DFT results

half-Heusler ZrCoSb [F-43m]; r2SCAN; formation energy from the elements -0.77 eV atom⁻¹